{"compound": "rhombohedral aluminium fluoride", "system": "at T = 600 K", "method": "r²SCAN", "lattice thermal conductivity [W/(m K)]": 10, "isotopically pure lattice thermal conductivity [W/(m K)]": 10, "lattice thermal conductivity in 100 nm grains [W/(m K)]": 9.0, "lattice thermal diffusivity [mm²/s]": 2.8, "isochoric heat capacity [MJ/(m³ K)]": 3.54, "heat capacity weighted anharmonic linewidth percent of frequency": 2.5}
{"compound": "calcium zirconate", "space_group": "R-3", "system": "at T = 300 K", "lab value": "CaZrO3 (Pnma): thermal conductivity = 4.6 W/(m K) (commercial dielectric ceramic grade)", "method": "r²SCAN", "lattice thermal conductivity (a) [W/(m K)]": 11, "lattice thermal conductivity (b) [W/(m K)]": 11, "lattice thermal conductivity (c) [W/(m K)]": 8.3}
{"compound": "Ba2ZnSb2", "space_group": "Ibam", "system": "at T = 300 K", "method": "r2SCAN+rVV10", "lattice thermal conductivity (a) [W/(m K)]": 1.7, "lattice thermal conductivity (b) [W/(m K)]": 1.4, "lattice thermal conductivity (c) [W/(m K)]": 2.0}
{"compound": "Ca5Sn2P6", "space_group": "Pbam", "system": "at 600 K", "method": "r²SCAN", "lattice thermal conductivity [W/(m K)]": 1.2, "isotopically pure lattice thermal conductivity [W/(m K)]": 1.2, "lattice thermal conductivity in 100 nm grains [W/(m K)]": 1.1, "lattice thermal diffusivity [mm²/s]": 0.70, "isochoric heat capacity [MJ/(m³ K)]": 1.70, "heat capacity weighted anharmonic linewidth percent of frequency": 4.9}
{"compound": "BaMg2(PO4)2", "space_group": "R-3", "system": "at T = 300 K", "method": "r²SCAN", "lattice thermal conductivity (a) [W/(m K)]": 5.9, "lattice thermal conductivity (b) [W/(m K)]": 5.9, "lattice thermal conductivity (c) [W/(m K)]": 2.2}
{"compound": "CuMg30AlO32", "space_group": "P4/mmm", "system": "at 600 K", "method": "r²SCAN", "lattice thermal conductivity [W/(m K)]": 11, "isotopically pure lattice thermal conductivity [W/(m K)]": 11, "lattice thermal conductivity in 100 nm grains [W/(m K)]": 7.3, "lattice thermal diffusivity [mm²/s]": 2.7, "isochoric heat capacity [MJ/(m³ K)]": 4.11, "heat capacity weighted anharmonic linewidth percent of frequency": 2.4}
{"compound": "Ca5VO6", "space_group": "C2/m", "system": "at T = 300 K", "method": "r2SCAN+U", "lattice thermal conductivity (a) [W/(m K)]": 18, "lattice thermal conductivity (b) [W/(m K)]": 18, "lattice thermal conductivity (c) [W/(m K)]": 19}
{"compound": "niobium trisulfide-I", "system": "at T = 300 K", "method": "r2SCAN+rVV10", "lattice thermal conductivity [W/(m K)]": 13, "isotopically pure lattice thermal conductivity [W/(m K)]": 13, "lattice thermal conductivity in 100 nm grains [W/(m K)]": 7.2, "lattice thermal diffusivity [mm²/s]": 6.8, "isochoric heat capacity [MJ/(m³ K)]": 1.85, "heat capacity weighted anharmonic linewidth percent of frequency": 0.79}
{"compound": "tantalum triselenide", "space_group": "P21/m", "system": "at T = 300 K", "method": "r2SCAN+rVV10", "remark": "metallic, and in good metals electrons carry most of the heat; the lattice part leaves out scattering by electrons, so may be too high", "lattice thermal conductivity (a) [W/(m K)]": 1.1, "lattice thermal conductivity (b) [W/(m K)]": 8.5, "lattice thermal conductivity (c) [W/(m K)]": 2.0}
{"compound": "Sr2Ca2As2O", "space_group": "I4/mmm", "system": "at T = 600 K", "method": "r2SCAN+rVV10", "lattice thermal conductivity [W/(m K)]": 2.0, "isotopically pure lattice thermal conductivity [W/(m K)]": 2.0, "lattice thermal conductivity in 100 nm grains [W/(m K)]": 1.6, "lattice thermal diffusivity [mm²/s]": 1.2, "isochoric heat capacity [MJ/(m³ K)]": 1.67, "heat capacity weighted anharmonic linewidth percent of frequency": 3.9}
{"compound": "HfV2O6", "space_group": "C2/m", "system": "at T = 600 K", "method": "r2SCAN+U", "lattice thermal conductivity (a) [W/(m K)]": 2.8, "lattice thermal conductivity (b) [W/(m K)]": 4.5, "lattice thermal conductivity (c) [W/(m K)]": 3.8}
{"compound": "BaCrSe2F", "space_group": "P21/m", "system": "at T = 300 K", "method": "r²SCAN", "lattice thermal conductivity (a) [W/(m K)]": 2.1, "lattice thermal conductivity (b) [W/(m K)]": 4.0, "lattice thermal conductivity (c) [W/(m K)]": 1.5}
{"compound": "Sr2Ca(BO3)2", "space_group": "C2/m", "system": "at T = 300 K", "method": "r²SCAN", "lattice thermal conductivity (a) [W/(m K)]": 3.7, "lattice thermal conductivity (b) [W/(m K)]": 2.4, "lattice thermal conductivity (c) [W/(m K)]": 2.8}
{"compound": "YBiO4", "space_group": "C2/c", "system": "at T = 600 K", "method": "r²SCAN", "lattice thermal conductivity (a) [W/(m K)]": 2.6, "lattice thermal conductivity (b) [W/(m K)]": 1.9, "lattice thermal conductivity (c) [W/(m K)]": 2.5}
{"compound": "langasite-type Sr3Fe3TaSi2O14", "system": "at T = 300 K", "method": "r2SCAN+U", "lattice thermal conductivity (a) [W/(m K)]": 1.1, "lattice thermal conductivity (b) [W/(m K)]": 1.1, "lattice thermal conductivity (c) [W/(m K)]": 1.7}
{"compound": "holmium tantalate", "space_group": "P2/c", "system": "at T = 600 K", "method": "r²SCAN", "lattice thermal conductivity [W/(m K)]": 3.6, "isotopically pure lattice thermal conductivity [W/(m K)]": 3.6, "lattice thermal conductivity in 100 nm grains [W/(m K)]": 2.9, "lattice thermal diffusivity [mm²/s]": 1.1, "isochoric heat capacity [MJ/(m³ K)]": 3.16, "heat capacity weighted anharmonic linewidth percent of frequency": 4.2}
{"compound": "Sm4Si2O7S3", "space_group": "I41/amd", "system": "at 300 K", "method": "r²SCAN", "lattice thermal conductivity (a) [W/(m K)]": 1.4, "lattice thermal conductivity (b) [W/(m K)]": 1.4, "lattice thermal conductivity (c) [W/(m K)]": 1.2}
{"compound": "Ca2SnO4", "space_group": "Imma", "system": "at 600 K", "method": "r²SCAN", "lattice thermal conductivity (a) [W/(m K)]": 7.3, "lattice thermal conductivity (b) [W/(m K)]": 5.2, "lattice thermal conductivity (c) [W/(m K)]": 5.8}
{"compound": "ordered Sr0.5Ca1.5Ge", "space_group": "Pmc21", "system": "at T = 600 K", "method": "r²SCAN", "lattice thermal conductivity (a) [W/(m K)]": 0.78, "lattice thermal conductivity (b) [W/(m K)]": 0.75, "lattice thermal conductivity (c) [W/(m K)]": 0.76}
{"compound": "MoCl3", "space_group": "P-31c", "system": "at 600 K", "method": "r2SCAN+U+rVV10", "lattice thermal conductivity (a) [W/(m K)]": 2.3, "lattice thermal conductivity (b) [W/(m K)]": 2.3, "lattice thermal conductivity (c) [W/(m K)]": 0.45}
{"compound": "Ga3AsSe3", "space_group": "Cm", "system": "at T = 300 K", "method": "r2SCAN+rVV10", "lattice thermal conductivity (a) [W/(m K)]": 6.5, "lattice thermal conductivity (b) [W/(m K)]": 12, "lattice thermal conductivity (c) [W/(m K)]": 6.0}
{"compound": "Rb2CuCl4", "space_group": "Cmce", "system": "at 300 K", "method": "r2SCAN+rVV10", "lattice thermal conductivity [W/(m K)]": 0.75, "isotopically pure lattice thermal conductivity [W/(m K)]": 0.75, "lattice thermal conductivity in 100 nm grains [W/(m K)]": 0.63, "lattice thermal diffusivity [mm²/s]": 0.52, "isochoric heat capacity [MJ/(m³ K)]": 1.45, "heat capacity weighted anharmonic linewidth percent of frequency": 7.5}
{"compound": "YNbO4", "space_group": "P2/c", "system": "at 300 K", "method": "r²SCAN", "lattice thermal conductivity [W/(m K)]": 6.7, "isotopically pure lattice thermal conductivity [W/(m K)]": 6.7, "lattice thermal conductivity in 100 nm grains [W/(m K)]": 4.9, "lattice thermal diffusivity [mm²/s]": 2.6, "isochoric heat capacity [MJ/(m³ K)]": 2.57, "heat capacity weighted anharmonic linewidth percent of frequency": 2.0}
{"compound": "aluminogermanate sodalite Na4Al3Ge3O12Cl", "system": "at T = 300 K", "method": "r²SCAN", "lattice thermal conductivity [W/(m K)]": 5.3, "isotopically pure lattice thermal conductivity [W/(m K)]": 5.3, "lattice thermal conductivity in 100 nm grains [W/(m K)]": 2.8, "lattice thermal diffusivity [mm²/s]": 2.8, "isochoric heat capacity [MJ/(m³ K)]": 1.89, "heat capacity weighted anharmonic linewidth percent of frequency": 2.2}